First-principles data

Formula & Space group & System & Method & Remark & Result \\
\hline
a regular O atom near the interface of amorphous SiO2 on rutile SnO2(101) & - & 0.3 Å into the rutile SnO2 from interface 1, total charge +1, reaction: O-H → H on another O, sought towards the channel's middle & r2SCAN + transition-state theory with a kT/h prefactor & one path at one site in one model; not checked against measurements & decadic logarithm of the ZPVE-corrected rate constant of the reverse reaction in s⁻¹ at 125 °C -0.2; decadic logarithm of the ZPVE-corrected rate constant of the reverse reaction in s⁻¹ at 400 °C 5.4 \\
HF$_{2}$⁻ attack on a Sn(OH)$_{2}$F-OSn(OH)$_{3}$ cluster representing SnO$_{2}$ with Sn–O bond rupture in aqueous medium & - & with 3 extra explicit water molecules and 1 M etchant, route where the new group first attaches to the metal & ωB97M-V/C-PCM//B3LYP-D4 & this method missed its lab check; the metal has fewer neighbors than in many solids, so may react far more easily than its film; the metal may hold too few waters; ωB97M-V's barriers on metals are below measured ones; forms with a further bridge, which can be much lower, were left out & Gibbs free energy barrier at 25 °C (largest rise from the reactants or any preceding minimum) 76.7 kJ mol⁻¹; log10 of the pseudo-first-order Eyring rate constant per bond in s⁻¹ at 25 °C and 1 mol/L etchant -0.6 \\
reaction (Cp)* → cyclo[CCHCHCHCH]* + H* on Al/Cu-terminated η2-CuAl(001) (axes b < c < a) & - & - & harmonic transition-state theory on optB88-vdW//rev-vdW-DF2 & the same calculation in rev-vdW-DF2 missed its lab check on barriers & 200 °C forward rate constant, log10(k/s⁻¹) -0.5; 300 °C forward rate constant, log10(k/s⁻¹) 1.8; 400 °C forward rate constant, log10(k/s⁻¹) 3.4; log10 k$_{b}$ (s⁻¹ per site, unit coverages) at 300 °C 1.2 \\
amorphous oxide of Ga and Zn in the atomic ratio 1:1 & - & Ga atom (bonded to 4 O; 3.19 Å from the defect) at an O vacancy holding one H (charge +1; as H on metal; the missing O was bonded to 2 Ga and 1 Zn; nearest metals Ga at 1.8 Å, Zn at 2.1 Å, Ga at 2.8 Å, Zn at 2.9 Å and Ga at 3.2 Å) & r²SCAN & such values missed their lab check; a learned potential made the glass & C_Q (e²qQ/h) of ⁷¹Ga 14.3 MHz; asymmetry η$_{Q}$ of the quadrupole coupling tensor 0.40 \\
monoclinic HfO$_{2}$, space group P21/c, with Al on 12.5% and W on 6.25% of cation sites & - & zero pressure, one Hf$_{26}$Al$_{4}$W$_{2}$O$_{64}$ SQS & r²SCAN & - & average low-frequency dielectric constant at constant strain 19.6; lowest principal static κ at fixed strain 15.0; intermediate principal static κ at fixed strain 19.5; highest principal static relative permittivity at constant strain 24.3 \\
atomic iodine adsorbed on the Si-terminated (10$\bar{1}$2) surface of NbSi$_{2}$ with 11.7 preadsorbed oxygen atoms per nm² & - & in-plane cell area 1.53 nm² & RPBE//rev-vdW-DF2 & the same calculation in rev-vdW-DF2 missed its lab check on clean surfaces; the surface itself rearranges; the layer rearranges into a higher form than its reference, and a lower one may exist; the layer has a lower arrangement that the search missed; may include a further rebuilding of the surface & surface binding energy of the adsorbate, E$_{b}$ (negative if bound) -1.52 eV; E$_{ads}$ − E$_{ads}$(clean surface), positive if weaker 0.73 eV \\
the reaction NH3* → NH2* + H* on Rh(111) precovered with 2.5 Me-amd per nm² & - & 1.57 nm² cell, Me-amd: N,N'-dimethylacetamidinate & RPBE//rev-vdW-DF2 & not checked against measurements & energy change of the surface reaction, each species adsorbed on its own 0.03 eV \\
adsorbed SiHCH$_{3}$ on the Mo–Si-terminated t-MoSi$_{2}$(110) surface (t = tetragonal) & - & - & RPBE//rev-vdW-DF2 & the same calculation in rev-vdW-DF2 missed its lab check & ΔE$_{f}$ (vs. CH$_{4}$(g), SiH$_{4}$(g), H$_{2}$(g)) -0.31 eV \\
reaction AlH3(N(CH3)3)* → AlH3* + N(CH3)3* on Al/Ir-terminated IrAl(110) precovered with 2.9 PF3 per nm² & - & in-plane cell area 1.02 nm² & harmonic transition-state theory on rev-vdW-DF2 & this method missed its lab check on clean surfaces' barriers; only an estimate, as no saddle converged; may be too fast, as any rise to the separated fragments isn't counted & log10 of the probability of reaction per impinging gas molecule at 300 °C, provided the layer does not block it 0.0 \\
wurtzite GaN & - & manganese dopant on a gallium site adjacent to a boron dopant on a gallium site (MnGa–BGa), most stable geometry for each charge state & DD-r2SCAN & not checked against measurements & Ω$_{rel}$ for q = -1 with E$_{F}$ at the valence-band maximum -8.5 Å^3; ΔV$_{rel}$ (q = -1, E$_{F}$ = E$_{C}$) -14.6 Å^3; gradient of formation energy against tensile biaxial strain, (001) plane, charge -1, p-type limit (E$_{F}$ at VBM) 185 meV/%; rate of change of the formation energy with uniaxial-stress tensile strain along [100], q = -1, Fermi energy at the valence band edge, lowest value over orientations 40 meV/%; upper limit over orientations of the formation energy vs. tensile strain slope, uniaxial stress along [100], charge -1, Fermi energy at the valence band edge 76 meV/% \\
one F atom on free-standing monolayer h-BN with a vacancy cluster of one N and its three nearest neighbours & - & - & HSE06-D3(BJ) on r2SCAN+rVV10 geometries & r2SCAN+rVV10 missed the one such barrier measured; bonds of the sheet break open; a lower site may be missing; only between two bound sites, not for getting free; leaving the opening costs more; partly strain, at r2SCAN+rVV10's lattice constant & barrier to cross the sheet from the site where it first adsorbs 0.66 eV \\
GaAs & F$\bar{4}$3m, no. 216 & Te_As at the As core of the perfect 60° dislocation, Burgers vector 1/2⟨110⟩, line along ⟨110⟩, glide plane (111), core structure: glide set, with a 5/7 ring and a single period, one defect per 16.0 Å of line & r²SCAN & this method missed its lab check in Si; includes the potential of a charged line, which depends on the cell & E$_{b}$ to the dislocation (q = +1, E$_{b}$ > 0 attractive) 0.37 eV \\